DFT results

## triclinic ZnIn3AsTe4 (P1, triclinic)
r²SCAN+rVV10 results
remark: without LO-TO splitting
maximum zone-center phonon frequency (no LO-TO splitting): 223 cm⁻¹